Simulation summary

Au$_4$In$_4$Sn$_3$Sb (P1), neutral gold-site vacancy (next to 5 In and 3 Sn), 36 atoms per supercell by DFT-r2SCAN -> density of electronic states g(E) within roughly 0.4 eV on either side of the Fermi level 0.380 states/eV per atom
Ti$_3$GeO$_8$ (P2), neutral germanium-on-titanium antisite (site 1 of 3), 24-site supercell, all Δμ = 0 relative to the elemental phases by DFT-r2SCAN -> formation energy E$_f$ 4.73 eV
Mg$_7$CoGe$_6$O$_{21}$ (R-3), middle impurity pair by DFT-r2SCAN -> calculated largest spacing between adjacent energy levels near the Fermi level 1.679 eV, calculated E$_{LUMO}$ − E$_{HOMO}$ 0.655 eV
InGa$_4$AlSb$_6$ (P2), phosphorus atom occupying an antimony lattice site (next to 1 Al, 2 Ga and 1 In), sublattice concentration 1/24 by DFT-PBEsol -> substitution energy E$_{sub}$ -0.32 eV
La$_{12}$InSn$_3$ (P4/mmm), aluminum atom occupying a tin lattice site (site 1 of 2), sublattice concentration 1/6 by DFT-PBEsol -> substitution energy E$_{sub}$ 1.30 eV
(010)-oriented Sc$_6$GeTe$_5$ surface (C2/m), 18.3 Å thick by DFT-PBEsol -> workfunction 3.35 eV
TiNb$_2$Mo (Fm-3m) by DFT-r2SCAN -> average volume per atom 16.9 A^3/atom
(100)-oriented LaTi$_2$Rh$_2$ surface (I4/mmm), 4.3 Å thick by r2SCAN+D3(BJ)-ATM+SOC -> surface energy 1.78 J/m²
(100)-oriented VNi$_2$Ga surface (I4/mmm), 5.9 Å thick by DFT-HSE06 (remark: doubtful: it includes the strain energy of another functional's geometry) -> surface energy 2.16 J/m²
U4SbPN4 (Cmmm) by DFT-HSE06 -> density of electronic states g(E) within roughly 0.4 eV on either side of the Fermi level 0.296 states/eV per atom, degree of spin polarisation around E$_F$ 98.41 %, highest spin moment of any atom 1.363 μ_B
GeSi$_9$C$_2$ (Pmm2), lead atom occupying a silicon lattice site (site 2 of 9), sublattice concentration 1/36 by DFT-HSE06 -> density of electronic states g(E) within roughly 0.4 eV on either side of the Fermi level 0.032 states/eV per atom
PdAl$_2$ (Fm-3m), ruthenium atom occupying a palladium lattice site, sublattice concentration 1/16 by DFT-r2SCAN -> lattice constant a 5.900 Å, avg. dopant–NN distance (8 neighbors) 2.509 Å, relative change in mean atomic volume -0.113 %
Ir$_2$Ga$_9$ (Pc), zinc atom occupying a gallium lattice site (site 4 of 9), sublattice concentration 1/36 by DFT-PBEsol -> substitution energy E$_{sub}$ 0.23 eV
HfZrTaS$_6$, phosphorus atom occupying a sulfur lattice site (next to 1 Hf and 2 Zr) in a sheet, sublattice concentration 1/18 by BEEF-vdW (remark: doubtful) -> density of electronic states g(E) within roughly 0.4 eV on either side of the Fermi level 0.327 states/eV per atom
(101)-oriented MoCo$_3$Al$_2$ surface (P4/mmm), 13.1 Å thick by DFT-r2SCAN -> nearest-neighbor distance averaged over all atoms 2.423 Å, film thickness t from the outermost nuclear positions 12.29 Å, separation of the closest pair of atoms 2.365 Å
(100)-oriented Ta$_2$Ge surface (Pnma), 10.2 Å thick by HSEsol (remark: doubtful: it includes the strain energy of another functional's geometry) -> surface energy 3.41 J/m²
(110)-oriented Ca$_3$LaGe$_2$ surface (Pmc2$_1$), 8.5 Å thick by DFT-r2SCAN -> surface energy 0.88 J/m²
Mn5Si3-type Zr$_5$Si$_3$ (P6$_3$/mcm), chromium atom occupying a zirconium lattice site (8-fold site), sublattice concentration 1/20 by DFT-PBEsol -> substitution energy E$_{sub}$ 1.25 eV
Mg4Rh2Ag3 (P-3m1), (10-10) surface, 3.8 Å film by DFT-PBEsol (remark: doubtful) -> workfunction 3.64 eV
TiCu$_2$, (10-10)-oriented slab, approximately 7 Å thick, with Ir on the outermost Cu sites by DFT (LDA) -> density of electronic states g(E) within roughly 0.2 eV on either side of the Fermi level 0.913 states/eV per atom
Heusler Zr$_2$TiAl, yttrium atom occupying a zirconium lattice site, sublattice concentration 1/16 by DFT-HSE06 -> density of electronic states g(E) within roughly 0.4 eV on either side of the Fermi level 0.485 states/eV per atom, degree of spin polarisation around E$_F$ -35.25 %, net μ$_{spin}$ per cell 22.52 μ_B, highest spin moment of any atom 1.872 μ_B
Ba$_2$AuCu$_3$As$_4$ (C222), tin atom occupying an arsenic lattice site (site 1 of 3), sublattice concentration 1/12 by DFT-HSE06 -> density of electronic states g(E) within roughly 0.4 eV on either side of the Fermi level 0.290 states/eV per atom
delta-Pd2Al3 (P-3m1) by DFT-r2SCAN -> average volume per atom 15.9 A^3/atom
Co$_2$AlSi$_2$ (P-3m1), palladium atom occupying an aluminum lattice site, sublattice concentration 1/6 by M11-L -> density of electronic states g(E) within roughly 0.4 eV on either side of the Fermi level 0.434 states/eV per atom